We ran r²SCAN+rVV10 on substitutional Y on the Al site at the 180° domain wall lying in the (101̄0) plane of wurtzite AlN (IDB* (zigzag), biaxial (0001) strain of +2%, defect charge state 0, areal density on the wall 1/(93 Å²), wall motion with no bowing or kinks allowed) (remark: not checked against measurements) and found that its activation energy for the domain wall to step through the defect (easier direction) is 2.564 eV, its activation energy for the domain wall to step through the defect (harder direction) is 2.770 eV, its overall DW propagation barrier across the defect site (easier direction) is 2.674 eV, its overall barrier to wall passage through the defect, higher-barrier direction is 2.770 eV and its energy barrier for moving the defect-free domain wall over the same wall area is 2.525 eV.
When a vacancy of O at the 180° domain wall on (100) in tetragonal PbTiO3 (with a and b clamped to SrTiO3, charge +2, defect at (0, 0.5, 0.5) of the non-polar parent's cell, one defect per 65 Å² of wall, wall moving held flat) is calculated with r²SCAN on r²SCAN+rVV10 geometries (remark: not checked against measurements; uncorrected for its images' field, which can attract the wall), the activation energy for the domain wall to step through the defect (easier direction) is 0.238 eV, the activation energy for the domain wall to step through the defect (harder direction) is 0.452 eV, the overall DW propagation barrier across the defect site (easier direction) is 0.633 eV and the overall barrier to wall passage through the defect, higher-barrier direction is 0.634 eV.
When a vacant O site at the 180° domain wall lying in the (010) plane of the polar o-phase (Pca2₁) of HfO₂ (locally Pbca wall with tetragonal-mode reversal but no polar-layer shift, moving with O going through the metal plane, one q = +2 defect per 53 Å² of wall, located at (0.25, 0.25, 0.25) in the non-polar parent cell, 4-fold O site) is calculated with LDA on r²SCAN+rVV10 geometries (remark: not checked against measurements; uncorrected for its images' field, which can attract the wall), the activation energy for the domain wall to step through the defect (easier direction) is 1.215 eV, the activation energy for the domain wall to step through the defect (harder direction) is 1.275 eV, the overall DW propagation barrier across the defect site (easier direction) is 1.339 eV and the overall barrier to wall passage through the defect, higher-barrier direction is 1.340 eV.
When substitutional Zr_Hf defect at the (010) 180° domain wall of Pca2_1 HfO₂ (with the tetragonal pattern kept and the polar layers in register, at -1% biaxial strain across the polar axis, charge 0, defect at (0, 0, 0) of the non-polar parent's cell, one defect per 53 Å² of wall, wall moving with oxygen staying in its cation tetrahedron) is calculated with r²SCAN+rVV10 (remark: not checked against measurements), the activation energy for the domain wall to step through the defect (easier direction) is 0.165 eV, the activation energy for the domain wall to step through the defect (harder direction) is 0.205 eV, the overall DW propagation barrier across the defect site (easier direction) is 0.247 eV, the overall barrier to wall passage through the defect, higher-barrier direction is 0.252 eV and the energy barrier for moving the defect-free domain wall over the same wall area is 0.213 eV.